Calculated properties

compound, space group, system, functional, remark, result
Ti3TaC3, Cmcm, -, DFT (r2SCAN), -, "near-Fermi-level density of states (DOS, window half-width ≈ 0.4 eV) 0.344 states/eV per atom"
tetragonal La2Cu2Ga, P4/mbm, -, DFT (r2SCAN), -, cell volume per atom 22.9 Å³/atom
monoclinic InRhF6, C2/m, -, PET-MAD-S 1.6+D3(BJ) (machine-learned potential), without LO-TO splitting, maximum zone-center phonon frequency (no LO-TO splitting) 624 cm^-1
Mn2V3O8, C2/m, "neutral Mn-on-V antisite (site 1 of 2), 26-atom cell", r2SCAN+rVV10, "doubtful: the average over energy may be far from the value at the Fermi level itself, and can even change the other way", "near-Fermi-level density of states (DOS, window half-width ≈ 0.4 eV) 0.248 states/eV per atom"